Calculated properties

Hf-Fe-Bi compound Hf4FeBi2 (I4/mcm) | DFT (r2SCAN) | magnetization M 0.20 Bohr magnetons per atom
Y3Fe8Co (R-3m) | DFT (r2SCAN) | magnetization M 1.58 Bohr magnetons per atom